r2SCAN+U+rVV10 gives CsVI3 (P63/mmc) (at 300 K) a phonon thermal conductivity in the a direction inside one 100 nm grain of 0.28 W m-1 K-1, a κ_L along b in a single 100 nm grain of 0.28 W m-1 K-1 and a lattice contribution to the thermal conductivity along c within one grain of size 100 nm of 1.0 W m-1 K-1. r2SCAN+U predicts that the nickel manganese fluoride NiMnF6 (R-3, No. 148) has a percent change in lattice parameter a per 1% change in volume of 0.50 and a percent change in lattice parameter c per 1% change in volume of 0.00. r2SCAN+SOC predicts that conduction electrons in bromargyrite (AgBr) has a thermopower at room temperature for a doping level of 1e+18 cm⁻³ of -299 μV K⁻¹, a thermopower at room temperature for a doping level of 1e+19 cm⁻³ of -124 μV K⁻¹ and a thermopower at room temperature for a doping level of 1e+20 cm⁻³ of -32 μV K⁻¹. PBEsol predicts that Ti15Si9C (P6_3mc, No. 186) has a ρ_a(300 K) of 130 micro-ohm cm and a ρ (I ∥ c) at room temperature of 54 micro-ohm cm. r2SCAN gives half-Heusler VRuSb (F-43m) a largest linear electro-optic coefficient of 1.31 pm/V, a maximum n³r of 181 pm/V, a largest n³r divided by the dielectric constant along the field of 3.72 pm/V and a n of 5.169. r2SCAN gives the barium zirconium oxide BaZrO3 (I4/mcm, No. 140) a shortest Zr–O bond length of 2.10 Å and a shortest Ba–O bond length of 2.93 Å. HSE06+SOC predicts that conduction electrons in tungsten selenide WSe2 (P-6m2, No. 187) has a thermopower at room temperature for a doping level of 1e+18 cm⁻³ of -536 μV K⁻¹, a thermopower at room temperature for a doping level of 1e+19 cm⁻³ of -341 μV K⁻¹, a thermopower at room temperature for a doping level of 1e+20 cm⁻³ of -169 μV K⁻¹ and a thermopower at room temperature for a doping level of 1e+21 cm⁻³ of -64 μV K⁻¹. r2SCAN gives Li4Ta3NbO12 (R3) a one-dimensional root-mean-square displacement of lithium at 0 K of 8.8 pm, a one-dimensional root-mean-square displacement of lithium at room temperature of 11.8 pm, a one-dimensional root-mean-square displacement of oxygen at 0 K of 5.5 pm, a one-dimensional root-mean-square displacement of oxygen at room temperature of 7.6 pm, a one-dimensional root-mean-square displacement of niobium at 0 K of 3.2 pm and a one-dimensional root-mean-square displacement of niobium at room temperature of 5.8 pm. r2SCAN+SOC predicts that free holes in B3 MgSe has a thermopower at room temperature for a doping level of 1e+18 cm⁻³ of 607 μV K⁻¹, a thermopower at room temperature for a doping level of 1e+19 cm⁻³ of 410 μV K⁻¹, a thermopower at room temperature for a doping level of 1e+20 cm⁻³ of 221 μV K⁻¹ and a thermopower at room temperature for a doping level of 1e+21 cm⁻³ of 84 μV K⁻¹. r2SCAN+SOC gives monoclinic As2Se3 an undoped Seebeck coefficient at 900 K in the density-of-states scattering model of 215 μV K⁻¹. r2SCAN gives CuBSe2 (Pna21) (remark: signs depend on the cell's orientation) a r13 (ionic) of -0.21 pm/V, a r33 (ionic) of -0.38 pm/V, a r51 (ionic) of -0.03 pm/V, a r42 (ionic) of -0.23 pm/V and a r23 (ionic) of -0.09 pm/V. r2SCAN gives the gold gallium oxide AuGaO2 (P6_3/mmc, No. 194) an E_above_hull of 3 meV per atom, an E_coh of 4.32 eV atom⁻¹, a volumetric mass density of 10.31 g/cm^3 and a heat of formation with spin-orbit effects included of -1.327 eV atom⁻¹. r2SCAN predicts that paraelectric Sn2P2S6 has a Froehlich coupling parameter of the electron polaron of 3.30, an E_b (electron polaron) of 66 meV, a Frohlich coupling strength for holes of 3.11, a hole polaron binding energy of 66 meV and a mean LO phonon frequency ω_LO of 19 meV. r2SCAN predicts that tetragonal tungsten bronze Ba3Ta5O15 has a formation energy per atom of -3.3 eV atom⁻¹. r2SCAN predicts that the lead palladium fluoride PbPdF4 (I4/mcm, No. 140) has an ε_inf of 3.46, an ε_ion of 9.24, a n of 1.86, a double refraction of 0.067, a reflectivity below the band gap of 0.091 and an optical polarizability of 10.1 Å³ per formula unit. r2SCAN gives La3AgSiSe7 (P6_3, No. 173) (at 300 K) a median mean free path of heat-carrying phonons of 23 nm, a median group velocity of heat-carrying phonons of 1.9 km/s and a median lifetime of the phonons responsible for heat conduction of 12 ps. r2SCAN+U gives the silver iron scandium oxide Ag2FeScO4 (P-3m1, No. 164) (at 600 K) a median mean free path of heat-carrying phonons of 17 nm, a median group velocity of heat-carrying phonons of 3.8 km/s and a median lifetime of the phonons responsible for heat conduction of 4.7 ps. r2SCAN+rVV10 predicts that Sr3GeS4 (Pmn2_1, No. 31) has a computed E_g (nonpolar reference) of 1.75 eV. HSE06 gives the rubidium oxide Rb2O2 (Immm, No. 71) an ε_inf of 2.44, a n of 1.56, a double refraction of 0.065, a reflectivity below the band gap of 0.048 and an optical polarizability of 6.84 Å³ per formula unit. r2SCAN+rVV10 gives the ruthenium bismuth iodide RuBi4I2 (I4/m, No. 87) (at 300 K) a third-order force as a percentage of the second-order force for classical thermal displacements of 19, a percent of heat-carrying phonon scattering due to four-phonon processes of 15 and an off-diagonal contribution to lattice thermal conductivity in percent of 8. HSE06+SOC predicts that free holes in barium titanium fluoride BaTiF6 (R-3m, No. 166) has a thermopower at 600 K for a doping level of 1e+18 cm⁻³ of 752 μV K⁻¹, a thermopower at 600 K for a doping level of 1e+19 cm⁻³ of 554 μV K⁻¹, a thermopower at 600 K for a doping level of 1e+20 cm⁻³ of 357 μV K⁻¹ and a thermopower at 600 K for a doping level of 1e+21 cm⁻³ of 169 μV K⁻¹. r2SCAN gives ZnMnGa4S8 (P-4) a root mean square atomic displacement (Zn, ∥ c, 298 K) of 0.113 Å, a 298 K rms displacement ⟨u_⊥c²⟩^(1/2) of zinc atoms of 0.103 Å, a root mean square atomic displacement (Mn, ∥ c, 298 K) of 0.118 Å, a 298 K rms displacement ⟨u_⊥c²⟩^(1/2) of manganese atoms of 0.104 Å, a root mean square atomic displacement (Ga, ∥ c, 298 K) of 0.094 Å and a 298 K rms displacement ⟨u_⊥c²⟩^(1/2) of gallium atoms of 0.098 Å. r2SCAN gives La3BiO7 (Cmcm) an average La vibrational frequency ω_av of 129 cm-1, an average Bi vibrational frequency ω_av of 162 cm-1 and an average O vibrational frequency ω_av of 354 cm-1. HSE06+SOC gives holes in HfO2 (Pbca) a thermopower at 600 K for a doping level of 1e+18 cm⁻³ of 750 μV K⁻¹, a thermopower at 600 K for a doping level of 1e+19 cm⁻³ of 552 μV K⁻¹, a thermopower at 600 K for a doping level of 1e+20 cm⁻³ of 353 μV K⁻¹ and a thermopower at 600 K for a doping level of 1e+21 cm⁻³ of 152 μV K⁻¹.